Simulation summary

At the Stillinger-Weber (force field) level, Zn3STe2 (I-4m2) shows a lowest optical phonon frequency at Γ (imaginary shown as negative) of 74.92 1/cm.
According to r²SCAN+D3(BJ), a sheet of Sn2S3Se (Cm) (1 layer) has an avg. NN distance rNN of 2.592 Å, a thickness between the outermost atoms of 3.075 Å, a lattice constant a of 3.700 Å and a cell parameter along the b axis of 6.398 Å.